First-principles data

r²SCAN run on K3Na3TcAs3O in P63mc finished: computed minimum direct band gap = 0.19 eV
r²SCAN run on CaMnPF in P4/nmm finished: mass per unit volume = 3.69 g/cm³, energy of cohesion = 4.62 eV/atom